First-principles data

Compound  Case  Method  r(F–Si) of the bond to the substrate prior to the kick [Å]  pre-recoil Bader charge QB of the F that receives the kick [e]
initially bare Si(100), with buckled dimers (p(2×2)), then modified (added F: 13.5 per nm²)  recoil ejection of F from the surface, kick along the outward normal to the F atom, which has 1 F-Si bond to the surface and is outermost, 1.18 nm² cell at 0 K  r2SCAN  1.60  -0.84